First-principles data

formula, space group, case, theory, remark, result, measured
NbSiC2, R3m, -, rVV10, doubtful: it includes the strain energy of another functional's geometry, formation enthalpy 0.12 eV atom⁻¹, -
HfSn3O8, Pm, uniaxial [100] strain of +0.8%, PBE, -, a-axis lattice constant 5.969 Å; b 3.999 Å; c 9.504 Å; mass per unit volume 4.850 g/cm3; ⟨dNN⟩ 1.996 Å; shortest center-to-vertex distance in the O coordination polyhedron 1.928 Å, -
HfZr2N3, Cm, uniaxial [001] strain of +1.2%, r2SCAN, -, a-axis lattice constant 12.19 Å; b 3.166 Å; c 7.845 Å; mass per unit volume 9.316 g/cm3; ⟨dNN⟩ 2.268 Å; shortest center-to-vertex distance in the N coordination polyhedron 2.253 Å, -
SnGe2, P6/mmm, -, LDA, -, incompressibility 68 GPa, -
HfCrAs4, Cm, with the lattice vectors of HfMoAs4, PBEsol, -, ⟨dNN⟩ 2.592 Å; average nearest-neighbor distance at the 11-coordinate Cr site 2.773 Å, -
Ga5AlP6, Cm, -, PBEsol, -, computed bandgap 1.59 eV, -
ordered Sn1.5Si1.5N4, Pm, -, PET-OMat-S (machine-learned potential), -, formation enthalpy -0.33 eV atom⁻¹, -
HfMoN, I-4m2, -, PET-OMAD-S (machine-learned potential), -, G_VRH 97.64 GPa; E_VRH 254.7 GPa; C11 397.6 GPa; C12 118.5 GPa; C13 175.2 GPa; C33 245.7 GPa, -
ZrSnS4, -, "freestanding sheet, biaxial strain ε∥ = +1%", HSE06@PBE, -, E_vac − E_CBM 6.02 eV, -
HfZrN2, C2/m, C2/m order, PBE, doubtful: it includes the strain energy of another functional's geometry, E − E(C2 ordering) -0.013 meV atom⁻¹, -
HgZnTe2, P3m1, +0.5% uniaxial strain along [0001], PBE, -, wavenumber of the lowest-lying optical phonon at the Brillouin zone centre (negative if imaginary) 18.48 cm⁻¹, -
4H-Ag, P63/mmc, started as P63/mmc, PBEsol, -, DOS within ~0.2 eV of EF 0.271 states/eV per atom; G_VRH 35.21 GPa; E_VRH 96.15 GPa; energy relative to fcc 3.02 meV atom⁻¹; Poisson's ratio νH in the Hill approximation 0.365; polycrystalline P-wave velocity 3.927 km s⁻¹, "Ag (Fm-3m): shear modulus 30 GPa (polycrystal, annealed, commercial purity), Young's modulus 75.8 GPa (298 K); Ag (fcc): longitudinal speed of sound 3650 m/s (mode not stated in source); Ag (phase not stated): Poisson's ratio 0.37 (drawn, annealed)"